First-principles data

At the r2SCAN + T-matrix and Boltzmann transport level, P in an interstitial position (P_i) in wurtzite AlN (P6_3mc, No. 186) (defects of charge +5 at 1 × 10²⁰ cm⁻³, no scattering by free electrons or holes) (remark: this method missed its lab check on dopants that give free carriers; the defect's scattering is probably a little low; its structure depends on the supercell's size) shows a defect contribution to the mean phonon scattering rate at 2 THz of 1.4 ns⁻¹, a defect contribution to the mean phonon scattering rate at 3 THz of 9.2 ns⁻¹, a defect contribution to the mean phonon scattering rate at 4 THz of 40 ns⁻¹, a defect contribution to the mean phonon scattering rate at 6 THz of 220 ns⁻¹, a defect contribution to the mean phonon scattering rate at 8 THz of 270 ns⁻¹ and a defect contribution to the mean phonon scattering rate at 12 THz of 370 ns⁻¹.
According to PBEsol (partly with r2SCAN force constants) + T-matrix and Boltzmann transport, a La dopant on a Be site (LaBe) in wurtzite BeO (defects of charge +1 at 1 × 10²⁰ cm⁻³, no scattering by free electrons or holes) (remark: the same calculation in r2SCAN missed its lab check on dopants that give free carriers; the defect's scattering is probably a little low) has a defect contribution to the mean phonon scattering rate at 3 THz of 300 ns⁻¹, a defect contribution to the mean phonon scattering rate at 4 THz of 160 ns⁻¹, a defect contribution to the mean phonon scattering rate at 6 THz of 66 ns⁻¹, a defect contribution to the mean phonon scattering rate at 8 THz of 90 ns⁻¹, a defect contribution to the mean phonon scattering rate at 12 THz of 160 ns⁻¹ and a defect contribution to the mean phonon scattering rate at 16 THz of 190 ns⁻¹.
According to PBEsol (partly with r2SCAN force constants) + T-matrix and Boltzmann transport, a Ca dopant on a C site (CaC) in 3C-SiC (F-43m, No. 216) (1×10²⁰ cm⁻³ defects in the +2 charge state, Ca displaced from the lattice site on relaxation, without phonon–carrier scattering) (remark: the same calculation in r2SCAN missed its lab check on dopants that give free carriers; the defect's scattering is probably a little low; from a small supercell, whose images affect the defect strongly) has a defect contribution to the mean phonon scattering rate at 2 THz of 0.86 ns⁻¹, a defect contribution to the mean phonon scattering rate at 3 THz of 19 ns⁻¹, a defect contribution to the mean phonon scattering rate at 4 THz of 250 ns⁻¹, a defect contribution to the mean phonon scattering rate at 6 THz of 150 ns⁻¹, a defect contribution to the mean phonon scattering rate at 8 THz of 180 ns⁻¹ and a defect contribution to the mean phonon scattering rate at 12 THz of 170 ns⁻¹.